Simulation summary

crystal	space group	system	method	remark	result
Ga4TeSe2S	R3m	-	PET-MAD-S 1.6+D3(BJ) (machine-learned potential)	-	energy of formation -0.6 eV/atom
Mo2SSe3	P3m1, #156	(0001) plane strained biaxially by +1.5%, remaining dimensions unchanged	SevenNet-0+D3(BJ) (machine-learned potential)	-	energy relative to the unstrained cell 6.335 meV/atom; mean in-plane stress, positive in tension 3.378 GPa
InAlO3	R3m	-	PBE	doubtful	hole mass (harmonic mean over directions) 1.518 m_e
EuPdGa3	Cmcm, #63	-	PBE+U	-	largest spin moment on one atom 6.720 μB